When rhombohedral AuInP2 [R3m] is calculated with PET-OMAD-S (machine-learned potential), the volume is 22.8 Å³/atom. We ran PET-OMat-S (machine-learned potential) on Ca3Mn2O7 [Cmc21] (+3% uniaxial strain along [001]) and found that its energy relative to the unstrained cell is 4.571 meV/atom and its uniaxial stress, positive in tension is 4.143 GPa.